{"formula": "Mn₃Co₃Al₅Ge", "sg": "Cmm2", "xc": "r2SCAN", "ρ [g/cm3]": 6.073, "mean nearest-neighbour distance [Å]": 2.483, "lattice parameter along the a axis [Å]": 3.930, "lattice constant b [Å]": 11.79, "cell parameter along the c axis [Å]": 6.478, "average of the 14 shortest interatomic distances from the Mn site [Å]": 2.773}
{"formula": "KHCO₃", "sg": "P-1", "xc": "r2SCAN", "ρ [g/cm3]": 2.214, "mean nearest-neighbour distance [Å]": 1.419, "lattice parameter along the a axis [Å]": 3.674, "lattice constant b [Å]": 5.624, "cell parameter along the c axis [Å]": 7.852, "average of the 3 shortest interatomic distances from the C site [Å]": 1.295}
{"formula": "Mg₂HfSbO₆", "sg": "R3", "xc": "r2SCAN", "ρ [g/cm3]": 6.430, "mean nearest-neighbour distance [Å]": 2.046, "lattice parameter along the a axis [Å]": 5.296, "cell parameter along the c axis [Å]": 14.19, "average of the 6 shortest interatomic distances from the Sb site [Å]": 2.141}
{"formula": "Ta₅Cr₃", "sg": "P4/mmm", "xc": "r2SCAN", "ρ [g/cm3]": 14.19, "mean nearest-neighbour distance [Å]": 2.661, "lattice parameter along the a axis [Å]": 3.117, "cell parameter along the c axis [Å]": 12.78, "d_avg (Ta site to first-shell neighbours) [Å]": 2.900}
{"formula": "SnGeSb", "sg": "P-3m1", "xc": "r2SCAN", "ρ [g/cm3]": 4.952, "mean nearest-neighbour distance [Å]": 2.692, "lattice parameter along the a axis [Å]": 4.256, "cell parameter along the c axis [Å]": 13.39, "average of the 4 shortest interatomic distances from the Sn site [Å]": 3.211}
{"formula": "Ge₂Cd₂SeTe₃", "sg": "P3m1", "xc": "r²SCAN+rVV10", "ρ [g/cm3]": 5.295, "mean nearest-neighbour distance [Å]": 2.745, "lattice parameter along the a axis [Å]": 4.215, "cell parameter along the c axis [Å]": 16.95, "average of the 3 shortest interatomic distances from the Cd site [Å]": 2.680}
{"formula": "CrRh4CoAl2", "sg": "P4/mmm", "xc": "PBEsol", "ρ [g/cm3]": 9.201, "mean nearest-neighbour distance [Å]": 2.565, "lattice parameter along the a axis [Å]": 4.185, "cell parameter along the c axis [Å]": 5.942, "average of the 8 shortest interatomic distances from the Co site [Å]": 2.563}
{"formula": "HfAuMn", "sg": "I4mm", "xc": "PBEsol", "remark": "not the ground state", "ρ [g/cm3]": 14.14, "mean nearest-neighbour distance [Å]": 2.781, "lattice parameter along the a axis [Å]": 3.340, "cell parameter along the c axis [Å]": 9.064, "average of the 14 shortest interatomic distances from the Au site [Å]": 2.991}
{"formula": "Mn₃Ga₅", "sg": "Pmmm", "xc": "r2SCAN", "ρ [g/cm3]": 7.251, "mean nearest-neighbour distance [Å]": 2.685, "lattice parameter along the a axis [Å]": 3.845, "lattice constant b [Å]": 3.886, "cell parameter along the c axis [Å]": 7.868, "average of the 12 shortest interatomic distances from the Mn site [Å]": 2.749}
{"formula": "Sr₄Al₅Zn", "sg": "Amm2", "xc": "r2SCAN", "ρ [g/cm3]": 3.101, "mean nearest-neighbour distance [Å]": 2.950, "lattice parameter along the a axis [Å]": 4.552, "cell parameter along the c axis [Å]": 28.46}
{"formula": "O", "sg": "Cmcm", "case": "started as P-1", "xc": "rVV10", "ρ [g/cm3]": 2.263, "mean nearest-neighbour distance [Å]": 1.226, "cell parameter along the c axis [Å]": 3.088, "shortest interatomic distance involving O [Å]": 1.226, "measured": "O2 (solid): density 1.366 g/cm³ (50 K)"}
{"formula": "CuTaF6", "sg": "C2/m", "xc": "r²SCAN+rVV10", "ρ [g/cm3]": 5.317, "mean nearest-neighbour distance [Å]": 1.943, "lattice parameter along the a axis [Å]": 8.704, "lattice constant b [Å]": 5.826, "cell parameter along the c axis [Å]": 5.116, "β (conventional cell) [°]": 120.3}
{"formula": "ZrTeSe", "sg": "P1", "case": "ordered, space group P1, 67% unlike pairs", "xc": "PBEsol", "ρ [g/cm3]": 7.061, "mean nearest-neighbour distance [Å]": 2.795, "lattice parameter along the a axis [Å]": 5.708, "lattice constant b [Å]": 7.325, "cell parameter along the c axis [Å]": 7.425}
{"formula": "Pb₂Mg₆Se₇S", "sg": "Cm", "xc": "HSE06", "ρ [g/cm3]": 5.304, "mean nearest-neighbour distance [Å]": 2.735, "lattice parameter along the a axis [Å]": 13.81, "lattice constant b [Å]": 7.952, "cell parameter along the c axis [Å]": 8.019, "β (conventional cell) [°]": 125.5}
{"formula": "MgLa₂TaO₆", "sg": "R-3", "xc": "r2SCAN", "ρ [g/cm3]": 7.579, "mean nearest-neighbour distance [Å]": 2.113, "lattice parameter along the a axis [Å]": 5.760, "cell parameter along the c axis [Å]": 13.25, "average of the 6 shortest interatomic distances from the Ta site [Å]": 2.030}
{"formula": "Ti₂TaIr", "sg": "P4/mmm", "xc": "r2SCAN", "ρ [g/cm3]": 12.12, "mean nearest-neighbour distance [Å]": 2.727, "lattice parameter along the a axis [Å]": 3.099, "cell parameter along the c axis [Å]": 6.693, "shortest interatomic distance involving Ir [Å]": 2.696}
{"formula": "Sr₃Ga₂Se₆", "sg": "I4/mmm", "xc": "r2SCAN", "ρ [g/cm3]": 4.783, "mean nearest-neighbour distance [Å]": 2.647, "lattice parameter along the a axis [Å]": 4.901, "cell parameter along the c axis [Å]": 25.33, "d_avg (Se site to first-shell neighbours) [Å]": 2.520}
{"formula": "Ca₂CoZnO₂S₂", "sg": "P3m1", "xc": "HSE06", "ρ [g/cm3]": 3.593, "mean nearest-neighbour distance [Å]": 2.107, "lattice parameter along the a axis [Å]": 3.763, "cell parameter along the c axis [Å]": 11.33, "average of the 3 shortest interatomic distances from the Ca site [Å]": 2.288}
{"formula": "Ta₄Fe₅Ge", "sg": "P4/mmm", "xc": "r2SCAN", "ρ [g/cm3]": 12.61, "mean nearest-neighbour distance [Å]": 2.626, "lattice parameter along the a axis [Å]": 3.100, "cell parameter along the c axis [Å]": 14.74, "average of the 8 shortest interatomic distances from the Ta site [Å]": 2.665}
{"formula": "Sr₃Bi₂O₈", "sg": "R-3m", "xc": "HSE06", "ρ [g/cm3]": 6.072, "mean nearest-neighbour distance [Å]": 2.077, "lattice parameter along the a axis [Å]": 6.147, "cell parameter along the c axis [Å]": 20.28, "average of the 4 shortest interatomic distances from the Bi site [Å]": 1.974}
{"formula": "C₄H₆O₂Te₂", "sg": "P-1", "xc": "r²SCAN+D3(BJ)", "ρ [g/cm3]": 3.088, "mean nearest-neighbour distance [Å]": 1.256, "lattice parameter along the a axis [Å]": 5.901, "lattice constant b [Å]": 6.112, "cell parameter along the c axis [Å]": 10.72, "d_avg (Te site to first-shell neighbours) [Å]": 2.182}
{"formula": "HoSb2O4Cl", "sg": "P4/mmm", "xc": "PBEsol", "ρ [g/cm3]": 6.934, "mean nearest-neighbour distance [Å]": 2.313, "lattice parameter along the a axis [Å]": 3.755, "cell parameter along the c axis [Å]": 8.626, "average of the 4 shortest interatomic distances from the Sb site [Å]": 2.154}
{"formula": "LaAgAuGa2", "sg": "P4/nmm", "xc": "r2SCAN", "ρ [g/cm3]": 9.206, "mean nearest-neighbour distance [Å]": 2.742, "average of the 5 shortest interatomic distances from the Ag site [Å]": 2.603}
{"formula": "FeMnCo₂Pt₈", "sg": "P-31m", "xc": "r2SCAN", "ρ [g/cm3]": 17.16, "mean nearest-neighbour distance [Å]": 2.665, "lattice parameter along the a axis [Å]": 4.751, "cell parameter along the c axis [Å]": 8.861, "average of the 12 shortest interatomic distances from the Pt site [Å]": 2.743}
{"formula": "HfNi2Zn", "sg": "P4/mmm", "xc": "r2SCAN", "ρ [g/cm3]": 10.86, "mean nearest-neighbour distance [Å]": 2.596, "lattice parameter along the a axis [Å]": 3.119, "cell parameter along the c axis [Å]": 5.677, "average of the 14 shortest interatomic distances from the Hf site [Å]": 2.829}
{"formula": "Hf₂NbB₄", "sg": "Immm", "xc": "r2SCAN", "ρ [g/cm3]": 10.44, "mean nearest-neighbour distance [Å]": 2.096, "lattice parameter along the a axis [Å]": 3.148, "lattice constant b [Å]": 3.426, "cell parameter along the c axis [Å]": 14.54, "average of the 7 shortest interatomic distances from the Hf site [Å]": 2.509}
{"formula": "NbSi₂O₆", "sg": "P-31m", "xc": "r2SCAN", "ρ [g/cm3]": 4.944, "mean nearest-neighbour distance [Å]": 1.811, "lattice parameter along the a axis [Å]": 4.630, "cell parameter along the c axis [Å]": 4.434, "average of the 6 shortest interatomic distances from the Si site [Å]": 1.778}
{"formula": "Ba3Pd2Ag2", "sg": "Immm", "xc": "r2SCAN", "ρ [g/cm3]": 6.553, "mean nearest-neighbour distance [Å]": 3.023, "lattice parameter along the a axis [Å]": 4.559, "lattice constant b [Å]": 4.680, "cell parameter along the c axis [Å]": 19.97, "average of the 3 shortest interatomic distances from the Ag site [Å]": 2.764}
{"formula": "Al₅SeS₄", "sg": "Immm", "xc": "r2SCAN", "ρ [g/cm3]": 3.196, "mean nearest-neighbour distance [Å]": 2.547, "lattice parameter along the a axis [Å]": 3.647, "lattice constant b [Å]": 5.221, "cell parameter along the c axis [Å]": 18.67, "average of the 6 shortest interatomic distances from the Al site [Å]": 2.611}
{"formula": "Ni₃Co₃Ga₂", "sg": "Pmmm", "xc": "PBEsol", "ρ [g/cm3]": 9.257, "mean nearest-neighbour distance [Å]": 2.462, "lattice parameter along the a axis [Å]": 3.460, "lattice constant b [Å]": 3.611, "cell parameter along the c axis [Å]": 7.070, "average of the 12 shortest interatomic distances from the Co site [Å]": 2.498}
{"formula": "CHN₅Te₃", "sg": "Cc", "xc": "rVV10", "ρ [g/cm3]": 4.389, "mean nearest-neighbour distance [Å]": 1.648, "lattice parameter along the a axis [Å]": 9.423, "lattice constant b [Å]": 11.43, "cell parameter along the c axis [Å]": 6.547, "β (conventional cell) [°]": 91.28}
{"formula": "V₃NbNi₂", "sg": "P4/mmm", "xc": "PBEsol", "ρ [g/cm3]": 7.774, "mean nearest-neighbour distance [Å]": 2.528, "lattice parameter along the a axis [Å]": 3.085, "cell parameter along the c axis [Å]": 8.150, "average of the 14 shortest interatomic distances from the Ni site [Å]": 2.710}